formula  space group  method  N(EF) [per eV per atom]
ordered Sr0.5Ca0.5SnAs  P4mm, tetragonal  r2SCAN+rVV10  0.26
Ho2Ni2Pb  Cmmm  r²SCAN  0.58